Calculated properties

| crystal | symmetry | case | functional | remark | result |
|---|---|---|---|---|---|
| clean m-HfO2(-111) | - | ligand transfer O* + GeF4 → O-GeF3* + F*, which hands F to a top Hf atom (originally bonded to 6 O), 1.31 nm² supercell | RPBE//r2SCAN+rVV10 | not checked against measurements | adsorption energy before reaction (negative if bound) -0.80 eV; reaction energy (from the separated reactants to the product) -1.13 eV |
| Ge–H bond cleavage in GeH3-H by NH2O⁻ in aqueous solution | - | 3 additional explicit water molecules, 1 M etchant, direct pathway without adduct formation | DLPNO-CCSD(T)/CBS//B3LYP-D4 plus ωB97M-V/SMD solvation | this method missed its lab check | Gibbs energy of the reactant complex relative to the separated reactants (25 °C) 24.2 kJ/mol; Gibbs energy of the intermediate relative to the separated reactants (with the bond broken and a new group on the center, 25 °C) 121.1 kJ/mol; Gibbs energy of the second transition state relative to the separated reactants (H transfer, 25 °C) 127.2 kJ/mol; Gibbs energy of the product complex relative to the separated reactants (25 °C) 24.8 kJ/mol |
| wurtzite AlN | P63mc | Hf on Al's site next to Zr on Al's site, charge +1, spin 1/2, about C1 symmetry, nucleus: N with 2 Al at 1.85 to 1.87 Å, 1 Hf at 2.04 Å and 1 Zr at 2.08 Å, 2.08 Å from the atom with the most spin | hybrid DFT (HSE06) | - | principal ¹⁴N hyperfine value (smallest in size) -2.81 MHz; principal ¹⁴N hyperfine value (middle in size) -3.12 MHz; principal ¹⁴N hyperfine value (largest in size) 4.61 MHz; core-polarization part of the isotropic ¹⁴N hyperfine coupling -1.21 MHz |
| 4H-SiC | P63mc | Al on Si's site next to vanadium (V, which isn't a vacancy) on Si's site, 4H polytype, charge -1, spin 1/2, on the hexagonal site of Si and the quasi-cubic site of Si, about Cs symmetry, nucleus: Si with 4 C at 1.86 to 1.89 Å, 3.1 Å from the atom with the most spin, mean of 4 alike | hybrid DFT (HSE06) | - | net spin on the atom (in its Voronoi cell) 0.007 electrons; net s spin on the atom (in its PAW sphere) 0.003 electrons; net p spin on the atom (in its PAW sphere) 0.004 electrons |
| SiH3Cl* dissociation into SiH3* and Cl* on the Si-terminated (112) surface of tetragonal WSi2 with 6.4 preadsorbed Br atoms per nm² | - | supercell area of 1.24 nm² | harmonic transition-state theory on r2SCAN+rVV10//rev-vdW-DF2 | the same calculation in rev-vdW-DF2 missed its lab check on clean surfaces' barriers; the layer has a lower arrangement that the search missed; the surface itself rearranges; the layer rearranges into a higher form than its reference, and a lower one may exist | log10 of the reaction probability per collision from the gas (300 °C, if the layer doesn't block it) -16.8 |
| first-order saddle point along the gas-phase abstraction path from HfF4 + SiCl3 to HfF3 + SiCl3F | - | on the doublet surface | ωB97X-D3(BJ) | - | magnitude of the imaginary frequency 112 cm-1; Hf-Cl distance (shorter additional bond between the two reactants) 2.65 Å; Hf-Cl Mayer bond order (shorter additional bond between the two reactants) 0.41; Hf-Cl distance (longer additional bond between the two reactants) 2.69 Å; Hf-Cl Mayer bond order (longer additional bond between the two reactants) 0.38; total Hirshfeld charge on the first reactant's atoms -0.14 e |
| amorphous InGaZnO4 with a low mass density of 5.53 g cm⁻³ | - | O atom (bonded to 3 In and 1 Ga; to 4 In without the defect; 3.84 Å from the defect) at an O vacancy with one H 2.5 Å away (charge -1; as H on metal; the missing O was bonded to 4 In; the metals nearest to the vacant site are In at 1.9 Å, In at 2.0 Å, In at 2.5 Å, In at 2.7 Å and Ga at 3.6 Å) | HSE06 on r2SCAN geometries | such values missed their lab check; a learned potential made the glass; metals trap two of the electrons, and in HSE06 such forms are almost never as stable as charge +1; includes a lasting rearrangement of the glass | quadrupole coupling C_Q of ¹⁷O 2.22 MHz |
| P_Mo at the coincidence interface of tetragonal MoSi2(110) with elemental Ru(0001) | - | A = 1.24 nm² per solute, coincidence lattice of 7:19 surface meshes, azimuthal rotation 4.2°, Ru strained by 1.6% and 1.3% | DFT (PBEsol) | the same calculation in r2SCAN missed its lab check; an idealized interface, with no sites tried inside the Ru; the conductor would break within itself first | Rice-Wang change in the work of separation per solute atom (negative if embrittling) (solute on the MoSi2 fracture surface) -1.12 eV |
| one In adatom at the A step of Rh(111), the step with a square microfacet | - | - | DFT (PBEsol) | - | energy at the step's foot relative to the terrace -0.977 eV |
| SiO2/Si(111) (model 2) | - | Si dangling bond (backed by three O) (charge 0; spin moment 1 μB; 1.2 Å into the amorphous SiO2 from the interface; nearest its centre are Si at 0.0 Å, O at 1.6 Å and O at 1.6 Å) in a stack | PBEsol on HSE06 geometries | atoms' shifts narrowly missed their lab check; one small model of the interface | initial-state Si 2p binding-energy shift caused by the defect (one atom 0.0 Å from the defect's centre) 0.30 eV; initial-state O 1s binding-energy shift caused by the defect (mean over 2 atoms 1.6 Å from the defect's centre, the lower in value of 2 sorts there) 0.07 eV; initial-state O 1s binding-energy shift caused by the defect (one atom 1.6 Å from the defect's centre, the higher in value of 2 sorts there) 0.11 eV; initial-state Si 2p binding-energy shift caused by the defect (one atom 2.9 Å from the defect's centre) -0.01 eV; initial-state O 1s binding-energy shift caused by the defect (one atom 3.0 Å from the defect's centre) 0.05 eV; initial-state Si 2p binding-energy shift caused by the defect (one atom 3.1 Å from the defect's centre) 0.02 eV |
| second intermediate in Si–N bond cleavage of SiF3-NHSi(CH3)3 (SiCN cluster model) by HF in water | - | 3 further explicit waters, etchant at 1 mol/L, associative path; at this point: adduct | ωB97M-V/SMD//B3LYP-D4 | - | Si-N Wiberg bond order (bond to the leaving group) 0.58; intrinsic atomic orbital charge on the central Si 2.04 e; intrinsic atomic orbital charge on the leaving N -0.96 e |
| amorphous In-Ga-Zn oxide (In:Ga:Zn = 1:1:2) | - | In atom (with a share of the trapped electrons; neighbours O at 2.14, 2.24, 2.25 and 2.50 Å; nearest metal Zn at 2.92 Å; 3.23 Å from the defect) at interstitial H (charge -1; as a hydroxyl; nearest metals Zn at 2.4 Å, Zn at 2.5 Å, Zn at 2.5 Å, Ga at 2.5 Å and Zn at 2.9 Å) | DFT (r2SCAN) | a learned potential made the glass; it may ionize in a larger cell; metals trap two of the electrons, and in HSE06 such forms are almost never as stable as charge +1 | gain of s electrons in the atom's sphere (relative to the same atom without the defect) 0.21 |
| a 2-atom Mg cluster on bare Si(100), with buckled dimers (p(2×2)) | - | unreacted with the surface | DFT (PBEsol) | the same calculation in r2SCAN+rVV10 missed its lab check | energy of the heaped or upright form less the flat-lying form 1.35 eV |
| wurtzite AlN with Zn on 12.5% of the cation sites and Ge on 12.5% of the cation sites | - | stress-free, one quasi-random Al36Zn6Ge6N48 cell, uniform polarization reversal through the layered hexagonal structure | DFT (LDA) | the same calculation in r2SCAN+rVV10 missed its lab check; real films switch at far lower fields | intrinsic coercive field from the path's steepest slope (forward) 33.0 MV/cm; intrinsic coercive field from the path's steepest slope (backward) 32.4 MV/cm |
| oxidation of the Ge–Si bond in the SiGe cluster model Ge(SiH3)(OH)2-SiH3 by H2O2 in aqueous solution | - | etchant conc. 1 M, multistep oxidation, 0 extra explicit H2O | ωB97M-V/C-PCM//B3LYP-D4 | this method missed its lab check; ωB97M-V's barriers for Ge and SiGe are far above those from measured etch rates | Gibbs energy barrier at 25 °C (largest rise from the reactants or any minimum reached first) 112.8 kJ/mol; log10 of the Eyring rate per bond in s⁻¹ (25 °C, 1 mol/L of etchant) -7.0 |
| In-Ga-Zn oxide (amorphous, 1:3:2 metal atomic ratio) | - | O atom (neighbours Ga at 1.80 Å (which has 5 O), Zn at 2.00 Å (5 O), In at 2.12 Å (5 O); 3.04 Å from the defect) at an O vacancy (charge +2; the missing O was bonded to 2 Ga and 1 Zn; nearest metals Ga at 1.9 Å, Zn at 2.1 Å, Ga at 2.6 Å, Ga at 3.2 Å and Zn at 3.3 Å) | HSE06 ΔSCF on r2SCAN geometries | not checked against measurements; a learned potential made the glass; without the cell's charged background, about 0.2 eV higher per unit of positive charge | core-level O 1s binding-energy shift (relative to its element's mean in the defect-free film) -0.18 eV |